{"formula": "InSn3Te4", "sg": "P4/mmm", "case": "(210) surface", "xc": "r2SCAN+rVV10", "specific surface energy [J/m^2]": 0.38}
{"formula": "antifluorite dimagnesium germanide", "sg": "Fm-3m", "case": "(110) face", "xc": "r2SCAN", "specific surface energy [J/m^2]": 0.84}
{"formula": "Fe₇Ge", "sg": "Fm-3m", "case": "(331) face", "xc": "r2SCAN", "specific surface energy [J/m^2]": 2.17}
{"formula": "monazite-type lanthanum orthoarsenate", "case": "(001) face", "xc": "r2SCAN", "specific surface energy [J/m^2]": 0.65}
{"formula": "AsSe₂", "sg": "P2₁", "case": "(21-2) face", "xc": "r2SCAN+rVV10", "specific surface energy [J/m^2]": 0.24}
{"formula": "Hf₃O₃N₂", "sg": "Cmcm", "case": "(023) face", "xc": "r2SCAN+rVV10", "specific surface energy [J/m^2]": 1.47}
{"formula": "Co3Ga2Ge", "sg": "Cmmm", "case": "(151) surface", "xc": "r2SCAN", "specific surface energy [J/m^2]": 1.49}
{"formula": "Ca₃Bi₂O", "sg": "Cmcm", "case": "(021) face", "xc": "r2SCAN+rVV10", "specific surface energy [J/m^2]": 0.74}
{"formula": "Cd₂SiS₄", "sg": "I-42m", "case": "(101) face", "xc": "r2SCAN+rVV10", "specific surface energy [J/m^2]": 0.43}
{"formula": "Sc6AsS3", "sg": "C2/m", "case": "(10-1) surface", "xc": "r2SCAN", "specific surface energy [J/m^2]": 0.78}
{"formula": "Mg3Te2S", "sg": "Cc", "case": "(101) surface", "xc": "r2SCAN+rVV10", "specific surface energy [J/m^2]": 0.53}
{"formula": "MgGa₂GeN₄", "sg": "Pmn2₁", "case": "(230) face", "xc": "r2SCAN", "specific surface energy [J/m^2]": 1.84}